We ran HSE06 on r2SCAN geometries on a Zn atom (bonded to 5 O; 3.20 Å from the defect) at an O vacancy holding one H (charge -1; as H on metal; the missing O was bonded to 1 In, 2 Ga and 1 Zn; nearest metals Ga at 1.6 Å, In at 1.8 Å, Ga at 2.1 Å, Zn at 2.6 Å and Zn at 3.6 Å) in amorphous In-Ga-Zn-O (In:Ga:Zn = 1:2:1) (remark: such values missed their lab check; a learned potential made the glass; metals trap two of the electrons, and in HSE06 such forms are almost never as stable as charge +1) and found that its ⁶⁷Zn quadrupolar coupling constant C_Q is -21.6 MHz.
When a single Ru adatom on one pseudomorphic layer of Zn grown on Cu(100) is calculated with r2SCAN+rVV10 (remark: functionals disagree on its spin; the added element's arrangement is assumed), the shortest distance to an Zn atom at the transition state of the lowest-barrier hop is 2.36 Å, the hTS of the easiest hop (zero at the clean surface's outermost atom) is 1.78 Å, the Bader partial charge at the lowest-barrier hop's transition state is -0.24 e and the abs(ms) of the adatom from Hirshfeld partitioning, saddle point of the lowest-barrier hop is 1.73 Bohr magnetons.
When an O atom (neighbours Ga at 1.79 Å (which has 4 O), Ga at 1.88 Å (3 O), Zn at 2.03 Å (6 O); 2.68 Å from the defect) at an O vacancy (charge 0; the missing O was bonded to 1 In and 2 Ga; nearest metals Ga at 1.2 Å, In at 1.9 Å, Ga at 2.1 Å, Ga at 3.3 Å and Zn at 3.4 Å) in amorphous In-Ga-Zn-O (In:Ga:Zn = 2:1:2) (broadening of 1 eV, energy axis shifted so the ZnO peak matches experiment) is calculated with r2SCAN with a full core hole (remark: not checked against measurements; a learned potential made the glass; it may ionize in a larger cell), the cross section at the 1st of 3 maxima in the O K-edge NEXAFS spectrum is 1.02 Mb, the O K-edge XANES peak height (absolute cross section, 2nd of 3 peaks) is 0.85 Mb and the σ_peak (O K-edge XAS, peak 3 of 3) is 0.52 Mb.
We ran rev-vdW-DF2//r2SCAN+rVV10 on the reaction InBr2* + F* + HBr(g) → InBr3* + HF(g) at a top In atom (originally bonded to 3 O and 3 F) on fluorine-terminated bixbyite-type In2O3(111) with a F surface density of 3.4 nm⁻² (periodic surface cell, 1.78 nm² in area) (remark: not checked against measurements; a state may be metastable) and found that its ΔE of ligand uptake is -0.38 eV.